Calculated properties

At the RPA@r2SCAN level, Ta2RhAu (space group P4/mmm) shows a mixing enthalpy with respect to P4/mmm TaRh and P4/mmm TaAu of -29.29 meV/atom.